crystal, space group, functional, volume [Å³ per atom]
Re2LaB2, I4/mmm, PET-OMat-S (machine-learned potential), 17.3